Within r2SCAN+rVV10, the band of the antisymmetric Si-C stretch of CH3 bonded to Si (mixed with the rock of CH3 bonded to Si; motion of the slab's own bonds; the lower in wavenumber of 2 such; one mode per cell) at the reacting site after the step N-H* + SiMe3(NMe2) → N-SiMe3* + HNMe2 on (101) facet of SiO2 (α-cristobalite) terminated by NH2 at an areal density of 4.9 nm⁻² (cell area 1.6 nm²) (remark: such values missed their lab check in r2SCAN+rVV10; one of several forms of this termination; the product may have lower forms; less sure, as it couples to atoms that were held) is found to have a wave number (harmonic) of 681 1/cm.